When BaMg2LaFe in P4/mmm (-2% biaxial strain in the (001) plane) is calculated with r2SCAN, the cell volume per atom is 27 Å3/atom.

When Si$_{5}$C in P2/m is calculated with Tersoff (force field), the cell volume per atom is 16 Å3/atom.

We ran HSE06 on La$_{4}$CoBiSb in Amm2 ([100] axis strained uniaxially by +3%) and found that its cell volume per atom is 31 Å3/atom.

We ran SevenNet-0 (machine-learned potential) on Ta$_{4}$CdC$_{2}$As in P-6m2 and found that its cell volume per atom is 15 Å3/atom.